TaNbFe4 [P-3m1] was studied in DFT-r2SCAN, where its density of states N(E) averaged over approximately E_F ± 0.4 eV equals 0.898 states/eV per atom, its degree of spin polarisation around E_F equals 25.53 % and its maximum atom-resolved spin moment equals 2.566 μ_B. TiNiPt2AlGa [Amm2] was studied in optPBE-vdW, where its density of states N(E) averaged over approximately E_F ± 0.4 eV equals 0.706 states/eV per atom. K2HfTaO6 [I4/mmm] was studied in DFT-r2SCAN, where its density of states N(E) averaged over approximately E_F ± 0.4 eV equals 0.470 states/eV per atom. Within DFT-r2SCAN, Hf4NbFe5 [P4/mmm] (ferromagnetic (110) sheets with alternating magnetization) is found to have a density of states N(E) averaged over approximately E_F ± 0.4 eV of 0.523 states/eV per atom and a maximum atom-resolved spin moment of 1.138 μ_B. Within DFT-r2SCAN, Pu3Pb [P4mm] is found to have a density of states N(E) averaged over approximately E_F ± 0.4 eV of 1.760 states/eV per atom and a maximum atom-resolved spin moment of 5.603 μ_B. Within HSEsol, Ca7Bi3O2 [I4/mmm] (+2.4% (001) biaxial strain, out-of-plane dimension fixed) is found to have a density of states N(E) averaged over approximately E_F ± 0.4 eV of 0.350 states/eV per atom, an energy relative to the unstrained structure of 10.64 meV/atom and an avg. in-plane stress (+ = tension) of 2.680 GPa. Within r2SCAN+rVV10, HfZr2TaTe8 [C2/m] is found to have a density of states N(E) averaged over approximately E_F ± 0.4 eV of 0.390 states/eV per atom. Ti6Co5Ir [Immm] (-2% uniaxial strain along [010]) was studied in DFT-PBEsol, where its density of states N(E) averaged over approximately E_F ± 0.4 eV equals 1.085 states/eV per atom, its degree of spin polarisation around E_F equals 13.78 %, its maximum atom-resolved spin moment equals 0.900 μ_B, its energy relative to the unstrained structure equals 2.781 meV/atom and its applied uniaxial stress (σ > 0 for tension) equals -2.845 GPa.